| Crystal | Symmetry | Case | Method | Remark | Result |
|---|---|---|---|---|---|
| diamond-cubic germanium | - | Ru$_{Ge}$, N$_{defect}$ = 1E+20 cm-3, zero defect charge | r2SCAN + T-matrix and Boltzmann transport | this method missed its lab check | mode-averaged phonon-defect scattering rate at 0.5 THz with only the interatomic force constants (IFCs) perturbed 0.0068 ns⁻¹; mode-averaged phonon-defect scattering rate at 1 THz with only the interatomic force constants (IFCs) perturbed 0.12 ns⁻¹; mode-averaged phonon-defect scattering rate at 1.5 THz with only the interatomic force constants (IFCs) perturbed 0.88 ns⁻¹; mode-averaged phonon-defect scattering rate at 2 THz with only the interatomic force constants (IFCs) perturbed 9.2 ns⁻¹; mode-averaged phonon-defect scattering rate at 3 THz with only the interatomic force constants (IFCs) perturbed 36 ns⁻¹; mode-averaged phonon-defect scattering rate at 4 THz with only the interatomic force constants (IFCs) perturbed 7.5 ns⁻¹ |
| diamond cubic Si | Fd-3m | interstitial Y, charge 0, spin 3/2, about Td symmetry, nucleus: Si with 4 Si at 2.35 Å, 5.97 Å from the atom with the most spin, mean of 12 alike | HSE | the ground state is unsure; probably depends on the cell's size | local spin population from Voronoi analysis 0.009 electrons; N$_{s}$↑ − N$_{s}$↓ in the atom's PAW sphere 0.002 electrons; spin-up minus spin-down p occupation in the atom's PAW sphere 0.001 electrons |
| isolated system of one neutral calcium atom and one neutral thallium atom | - | zero of energy at infinitely separated atoms, lowest electronic state obtained | scalar-relativistic MP2 | not checked against measurements; lacks spin-orbit coupling, which matters here | two-body interaction energy at 1.6 Å separation 20.17 eV; two-body interaction energy at 1.8 Å separation 10.22 eV; two-body interaction energy at 2 Å separation 5.118 eV; two-body interaction energy at 2.2 Å separation 2.478 eV; two-body interaction energy at 2.4 Å separation 1.160 eV; two-body interaction energy at 2.6 Å separation 0.570 eV |
| cyclo[CH$_{2}$CH$_{2}$CH$_{2}$CH$_{2}$CH$_{2}$CH]* + * → cyclo[CH$_{2}$CH$_{2}$CH$_{2}$CH$_{2}$CHCH]* + H* over Ir(211) | - | - | rev-vdW-DF2 | this method missed its lab check | activation energy (E$_{a}$) relative to the adsorbed reactant state 0.26 eV |
| clean (0001) facet of Ru | - | reaction [C4H10O3P]H* + Hf(NMe2)4 → [C4H10O3P]Hf(NMe2)3* + HNMe2 (Hf(NMe2)4 = tetrakis(dimethylamido)hafnium) at a full inhibitor layer of butylphosphonic acid (bound by BuPO3H2 → PC4H10O3* + ½ H2; 5.7 per nm²), less one molecule per cell,, 1.57 nm² periodic slab model | optB88-vdW//r2SCAN+rVV10 | not checked against measurements; a lower path may exist; an inhibitor lifts off the surface, over an unknown barrier; from a constrained structure, not a true saddle; the reference layer relaxed to a lower form | transition-state energy relative to the separated reactants 0.10 eV; activation barrier from the adsorbed state 0.95 eV |
| amorphous InGaZnO4 (cooled at 270 K/ps) | - | 13 non-hydroxyl O atoms (those within 4 Å of the defect) at interstitial H (charge +1; as a hydroxyl; nearest metals Zn at 2.4 Å, In at 2.6 Å, Ga at 2.6 Å, In at 2.8 Å and In at 2.9 Å) | r²SCAN | not checked against measurements; a learned potential made the glass; without the cell's charged background, about 0.2 eV higher per unit of positive charge | average defect-induced change in the initial-state O 1s binding energy of the same atoms 0.12 eV |
| a shorted capacitor of monoclinic (P21/c) Hf0.5Zr0.5O2 (001) between Si-ended CoSi2(001) electrodes | - | 8 cation planes thick, ordered alloy, clamped to the polar phase's lattice, twofold axis a along the polar phase's long axis, fluorite-type CoSi2 strained to fit the film, abrupt single-domain model, at the wider of its two interfaces | r2SCAN+rVV10 | not checked against measurements; the electrode is strained by up to 5.1% | number of contacts per unit area between film Zr and electrode Si atoms 11.4 per nm²; minimum Zr(film)–Si(electrode) interatomic distance d$_{min}$ 3.05 angstrom; average Zr–Si contact length (Zr in the film, Si in the electrode) 3.19 angstrom |
| polar orthorhombic (Pca21) Hf$_{0.5}$Zr$_{0.5}$O$_{2}$ with Gd on 6.25% of the cation sites and compensating vacancies on 1.56% of the O sites | - | (001) layer biaxially strained by 0%, one Hf$_{15}$Zr$_{15}$Gd$_{2}$O$_{63}$ quasirandom cell, no configurational averaging | r2SCAN+rVV10 | - | average Bader charge of Gd 2.20 e; average Bader charge of Hf 2.73 e; average Bader charge of Zr 2.69 e; average Bader charge of O -1.36 e |
| rocksalt (RS) AlN supercell with 18.8 substitutional Ca atoms per 100 cation sites and 6.25 compensating vacancies per 100 N sites | - | fully relaxed, single Al$_{39}$Ca$_{9}$N$_{45}$ SQS | HSE06 on r2SCAN+rVV10 geometries | this method missed its lab check | calculated energy gap (counting any defect levels) 2.86 eV |
| lanthanum disilicide (LaSi$_{2}$) | I4$_{1}$/amd, No. 141 | Va$_{Si}$ | r²SCAN | - | relaxation volume in a 96-site supercell -5.5 Å³ |
| wurtzite cadmium sulfide | P6$_{3}$mc, No. 186 | Cr$_{Cd}$, μ$_{i}$ = μ$_{i}$(pure element) for every species | rev-vdW-DF2 with HSE06 band edges | not checked against measurements | formation energy with the Fermi level at midgap 0.81 eV; ground-state defect charge for E$_{F}$ − E$_{V}$ = E$_{g}$/2 1 e |
| ceria (CeO$_{2}$) | Fm$\bar{3}$m, No. 225 | C$_{Ce}$ | HSE | - | most positive thermodynamically stable charge state 4 e; lowest stable charge state q 0.00 e |
| freestanding (010)-oriented Hf$_{0.5}$Zr$_{0.5}$O$_{2}$ thin film 6 cation layers thick, cut from the ferroelectric orthorhombic Pca2_1 phase | - | polar axis along c, alternating Hf and Zr planes, 3 H$_{2}$O adsorbed per 27 Å² surface cell on each side | one-shot HSE06 on r2SCAN+rVV10 orbitals and geometries | not checked against measurements; some molecules are loosely bound and turn easily; sensitive to the arrangement of H | change in ionization potential relative to the bare film (from the bulk VBM, averaged over both surfaces) -1.40 eV |
| sublimation 1/2 Ga2(C2H4S2)2(Me)2(s) → GaC3H7S2(g) (C2H4S2 has SMILES [S-]CC[S-]) | - | molecular crystal, SG P$\bar{1}$, 1 f.u./primitive cell | r2SCAN-D4//rev-vdW-DF2 | the same calculation in rev-vdW-DF2 missed its lab check on differences between like compounds; a free molecule has an imaginary mode | electronic sublimation energy (no vibrational corrections) 131.4 kJ mol⁻¹; subl. enthalpy (298 K) 125.8 kJ mol⁻¹ |
| boron nitride (BN) | F$\bar{4}$3m, No. 216 | coherent twin boundary with (111) as the twin plane, rotation-type twin, free-carrier density 2×10²⁰ e⁻/cm³ | LDA on r2SCAN geometries | not checked against measurements | fault energy per unit area 91.0 mJ/m² |
| dissociation of gas-phase AgCl(PH$_{3}$) on electron capture into neutral Cl and a loose fragment complex of overall formula Ag(PH$_{3}$)⁻ | - | - | CCSD(T)//ωB97X-D3(BJ) | not checked against measurements | thermochemical onset at 0 K 3.05 eV |